Formula & Symmetry & Theory & Excess of the least direct gap over the band gap by DD-r2SCANH [eV] \\
\hline
BaScF$_{5}$ & No. 15 & DD-r²SCANH with spin-orbit coupling & 0.02 \\
PbSbO$_{2}$Cl & No. 63 & DD-r²SCANH with spin-orbit coupling & 0.00 \\
Mg$_{5}$ZnO$_{6}$ & No. 12 & DD-r²SCANH with spin-orbit coupling & 0.36 \\
AgMg2InS4 & Pmn21 & DD-r²SCANH with spin-orbit coupling & 0.00 \\
K$_{3}$InP$_{2}$ & No. 72 & DD-r²SCANH with spin-orbit coupling & 0.02 \\
rubidium hexafluoroantimonate (RbSbF$_{6}$) & No. 148 & DD-r²SCANH with spin-orbit coupling & 0.09 \\
AgCuCdGeSe$_{4}$ & No. 82 & DD-r²SCANH with spin-orbit coupling & 0.00 \\
chalcopyrite MgSnAs$_{2}$ & No. 122 & DD-r²SCANH with spin-orbit coupling & 0.00 \\